Calculated properties

DFT (PBEsol) run on Hf₄AlN₃ (space group P6₃/mmc), +1% equibiaxial strain in (0001), other strain components zero finished: mean NN distance = 2.326 Å, min. Hf–1NN distance = 2.225 Å, longest Hf–neighbour distance in the first coordination sphere = 2.280 Å
DFT (PBEsol) run on SrPbPBr, ultrathin sheet finished: mean NN distance = 2.886 Å, thickness excluding van der Waals radii = 5.002 Å, a-axis lattice constant = 4.190 Å, mean distance between the bromine site and the 3 closest atoms = 2.979 Å
DFT (PBE) run on VCrMo₂N₄ (space group P3̄m1), -3.6% equibiaxial strain in (0001), other strain components zero (remark: doubtful) finished: mean NN distance = 2.041 Å, min. N–1NN distance = 1.999 Å, longest N–neighbour distance in the first coordination sphere = 2.138 Å
DFT (PBE) run on BiSbSe₃, ultrathin sheet finished: mean NN distance = 2.883 Å, thickness excluding van der Waals radii = 6.976 Å, a-axis lattice constant = 4.121 Å, mean first-shell distance at the Se site = 2.954 Å